DFT results

With r2SCAN, we obtain for trigonal La3YAl2O9 (P3m1) a mean atomic volume of 13.6 Å³/atom.

With LDA, we obtain for Sr3BiO6 (R-3) (-1% uniaxial strain along [0001]) (remark: doubtful: the average over energy may be far from the value at the Fermi level itself, and can even change the other way) a mean density of states in a window of roughly ±0.2 eV centred on EF of 1.170 states/eV per atom.

Calculations on tetragonal Al3NbMo4 (P4/mmm) with PET-OMat-S (machine-learned potential) yield a bulk modulus of 163 GPa.

Calculations on tetragonal Hf5Au3 (P4/mmm) with PBEsol yield a bulk modulus of 148 GPa.

Calculations on MnZn12 (Im-3) with PET-OMat-S (machine-learned potential) yield a lowest zone-center optical phonon frequency (negative if imaginary) of 55.12 cm^-1.

With r²SCAN+D3(BJ), we obtain for orthorhombic C12H8O4S4 (C2221) ((001) biaxial strain, ε∥ = +2.4%, ε⊥ = 0) an E_strained − E_unstrained of 1.928 meV per atom and an average in-plane stress (tensile positive) of 0.991 GPa.

Calculations on monoclinic NiN4H6O4 (C2/m) (P = 6 GPa) with rev-vdW-DF2 yield an electron effective mass of 1.40 m0.

With rev-vdW-DF2, we obtain for monoclinic Mo2ReS4Se2 (Cm) ((001) biaxial strain, ε∥ = +1.5%, ε⊥ = 0) (remark: doubtful: the average over energy may be far from the value at the Fermi level itself, and can even change the other way) a mean density of states in a window of roughly ±0.2 eV centred on EF of 0.622 states/eV per atom.

With LDA, we obtain for monoclinic SnVPt2Se8 (P2/m) a magnetic moment per atom of 0.10 μ_B/atom.

With BEEF-vdW, we obtain for orthorhombic Ru4CoNi3 (Imm2) (P = 20 GPa) a mean density of states in a window of roughly ±0.2 eV centred on EF of 1.066 states/eV per atom, a spin polarisation in the vicinity of the Fermi level of -6.41 % and a largest local magnetic moment (spin contribution) of 0.885 Bohr magnetons.

Calculations on trigonal Mg4Hg4S7Se (P3m1) with PBEsol+D3(BJ) (remark: doubtful: it includes the strain energy of another functional's geometry) yield a formation energy per atom of -0.83 eV atom⁻¹.

With r2SCAN, we obtain for monoclinic InNbO4 (indium orthoniobate) (P2/c) (ε_biax = -2% in the (001) plane) (remark: doubtful) a harmonic average of the effective mass of holes over crystal directions of 1.965 m0.

With r²SCAN+rVV10, we obtain for monoclinic Hf3TiS6Se2 (C2/m) a crystallographic density Dx of 5.804 g/cm³, an average nearest-neighbour interatomic distance of 2.516 Å, a cell length a of 24.50 Å, a lattice parameter b of 3.610 Å, a c of 6.244 Å and a conventional unit cell angle β of 104.6 °.

Calculations on rhombohedral TiRhCoSn (R3m) with PBEsol yield a mean atomic volume of 14.6 Å³/atom.

With PBEsol, we obtain for monoclinic Pb4SSe2Te (C2/m) a calculated minimum vertical band gap of 0.316 eV.

With PBEsol, we obtain for KH2OCl (Pmma) a Hill shear modulus of 6.35 GPa, an E_VRH of 17.03 GPa, an isotropic Poisson ratio (VRH) of 0.341, a longitudinal acoustic velocity (polycrystalline average) of 3.934 km/s and a transverse sound velocity vt of the polycrystalline aggregate of 1.932 km/s.

With r2SCAN, we obtain for cubic RhCu7 (Fm-3m) ((001) biaxial strain, ε∥ = +2%, ε⊥ = 0) a calculated energy band gap of 0.00 eV.

Calculations on HfIr5Al4 (P4/mmm) with TPSS yield a mean atomic volume of 14.3 Å³/atom.

Calculations on orthorhombic Sc3CAs (Cmcm) with r2SCAN yield a cell length a of 3.566 Å, a lattice parameter b of 11.22 Å, a c of 8.657 Å, a crystallographic density Dx of 4.252 g/cm³ and an average nearest-neighbour interatomic distance of 2.391 Å.

Calculations on monoclinic FeAu5 (C2/m) with PET-OMat-S (machine-learned potential) yield a bulk modulus of 133 GPa.

Calculations on KCNS (Pbcm) (+3% uniaxial strain along [100]) with PBEsol (remark: without LO-TO splitting) yield an ω_max(Γ) of 2059 cm^-1.

With rev-vdW-DF2, we obtain for triclinic Sb4SeO7 (P-1) a mean atomic volume of 16.0 Å³/atom.

With PET-OMat-S (machine-learned potential), we obtain for trigonal CsK5P2 (P3m1) (at the lattice parameters of RbK5P2) a Hill shear modulus of 5.40 GPa, an E_VRH of 14.40 GPa, a single-crystal elastic constant C11 of 21.03 GPa, a single-crystal elastic constant C12 of 13.85 GPa, a single-crystal elastic constant C13 of 6.86 GPa and a single-crystal elastic constant C33 of 32.36 GPa.

Calculations on trigonal SrPb2Te3 (P-3m1) (at the lattice parameters of SrSn2Te3) with OFR2 yield a harmonic average of the effective mass of holes over crystal directions of 0.222 m0.